First-principles data

## BaPbTa₂O₆ (P4/mmm)
r²SCAN results
lattice parameter a: 4.077 Å
c-axis lattice parameter: 8.158 Å
density: 9.827 g/cm³
mean nearest-neighbour distance: 2.206 Å

## Cr3Rh4 (I4/mmm)
PET-OMat-S (machine-learned potential) results
average volume per atom: 13 Å³ per atom

## Hf₆RhIn₂ (P6̄2m)
GGA-PBEsol results
enthalpy of formation: -0.3 eV per atom

## Mg2Hg6S5Se3 (P3m1), +2.4% biaxial strain in the (11-20) plane
r²SCAN results
lattice parameter a: 4.275 Å
c-axis lattice parameter: 28.10 Å
density: 6.321 g/cm³
mean nearest-neighbour distance: 2.568 Å
shortest Se–neighbor distance in the first coordination shell: 2.577 Å
distance from Se to its farthest first-shell neighbor: 2.699 Å